DFT results

DFT (r2SCAN) predicts that ordered Ga0.5Al0.5Sb (space group #156) has a harmonic mean of the directional hole effective masses of 0.128 m0.